Calculated properties

BaTaCu<sub>2</sub>As<sub>3</sub> (space group P222<sub>1</sub>, no. 17)
functional: DFT-r2SCAN
net magnetic moment: 0.00 μB/atom